At the TASK level, an interstitial H atom near the interface of a SiO2 layer on Si(110) (7.7 Å into Si from interface 1, 2 Si bonds at q = +1, 1 Si bonds at q = -1) (remark: one site in one model; a metastable level in HSE06; the same calculation in HSE06 missed its lab check) shows a thermodynamic transition level ε(+1/0) relative to the Si valence band maximum of 0.74 eV and a thermodynamic transition level ε(0/-1) relative to the Si valence band maximum of 0.52 eV.
According to HSE06, H interstitial near the interfaces of HfO2 on SiO2 on Si(110) (2.7 Å into the amorphous SiO2 from interface 4, the lower (110) face of Si against SiO2, bonded to 1 O at charge +1, bonded to 1 H at charge -1) (remark: one site in one model; the defect moves or rebonds away from this site; its depth differs with its charge; this method missed its lab check) has a thermodynamic transition level ε(+1/-1) relative to the Si valence band maximum of 0.86 eV, a CTL (+1/-1) depth below the Si CBM of 0.27 eV, a (+1/-1) charge transition level above the a-HfO2 VBM of 3.44 eV, an Ec − E(+1/-1), amorphous HfO2 of 2.11 eV, a (+1/-1) charge transition level above the a-SiO2 VBM of 4.28 eV and an Ec − E(+1/-1), amorphous SiO2 of 3.20 eV.